Calculated properties

When Ba2GeP2 (P21/c, monoclinic) is calculated with strained cells' stresses (r2SCAN+rVV10), the longitudinal modulus, as AMSET was given it is 76 GPa.

We ran strained cells' stresses (r2SCAN) on Cu2ZnSiSe2S2 (Pc, monoclinic) (temperature: 600, bands: hse06, carriers: electrons, doping: 19) and found that its longitudinal modulus, as AMSET was given it is 124 GPa.

When Cu2BeGeS4 (I-4, tetragonal) (temperature: 600, bands: hse06, carriers: holes, doping: 19) is calculated with strained cells' stresses (r2SCAN), the longitudinal modulus, as AMSET was given it is 149 GPa.

We ran strained cells' stresses (r2SCAN+rVV10) on Li2SiS3 (Cmc21) and found that its longitudinal modulus, as AMSET was given it is 66 GPa.

We ran strained cells' stresses (r2SCAN) on ZnGeAsP (I212121, orthorhombic) and found that its longitudinal modulus, as AMSET was given it is 142 GPa.

When CuBe2AlTe4 (I-42m) is calculated with strained cells' stresses (r2SCAN+rVV10), the longitudinal modulus, as AMSET was given it is 105 GPa.

We ran r2SCAN on Ba3Ir(CN)3 (P63/m) (temperature: 600, carriers: holes, doping: 19) and found that its longitudinal modulus, as AMSET was given it is 84 GPa.

We ran strained cells' stresses (r2SCAN+rVV10) on AgMgInSe3 (Cm, monoclinic) and found that its longitudinal modulus, as AMSET was given it is 70 GPa.